formula; space group; case; functional; γ_surf [J/m2]
Ni2AlAs; Pmc21; (010) surface, 5.7 Å film; DFT (PBE); 0.84